| Formula | System | Theory | Remark | Result |
|---|---|---|---|---|
| amorphous InGaZnO4 of low density (5.24 g/cm³) | Zn atom (neighbours O at 1.97, 1.98, 2.11 and 2.31 Å; H at 1.74 Å; nearest metal Ga at 2.78 Å; 1.74 Å from the defect) at an O vacancy holding one H (charge +1; as H on metal; the missing O was bonded to 1 In and 2 Zn; nearest metals Zn at 1.8 Å, In at 2.2 Å, Zn at 2.9 Å, Ga at 3.1 Å and Ga at 3.2 Å) | LAK on r2SCAN geometries | such values missed their lab check; a learned potential made the glass | quadrupole coupling C_Q of ⁶⁷Zn 20.5 MHz; field-gradient asymmetry η 0.39 |
| amorphous indium gallium zinc oxide with an atomic ratio of In:Ga:Zn = 1:1:4 | Zn atom (bonded to 4 O; 2.92 Å from the defect) at an O vacancy (charge +2; the missing O was bonded to 2 In and 2 Zn; nearest metals Zn at 2.4 Å, In at 2.4 Å, In at 2.4 Å, Zn at 2.9 Å and Zn at 3.4 Å) | HSE06 on r2SCAN geometries | such values missed their lab check; a learned potential made the glass | quadrupole coupling C_Q of ⁶⁷Zn -21.0 MHz |